Calculated properties

Calculations on Bi on the Al site in alpha-Al₂O₃ [R3̄c] (q = +2) with r2SCAN meta-GGA yield a displacement of Bi from the lattice site of 0.09 Å.